{"formula": "h-BN monolayer (free-standing) with a divacancy, plus one He atom", "xc": "rev-vdW-DF2 on r²SCAN+rVV10 geometries", "remark": "r2SCAN+rVV10 missed its lab check on the few such cases measured; partly strain, at r2SCAN+rVV10's lattice constant", "potential energy at the permeation saddle point relative to infinite gas–sheet separation [eV]": 2.10, "penetration barrier relative to the physisorption minimum [eV]": 2.12}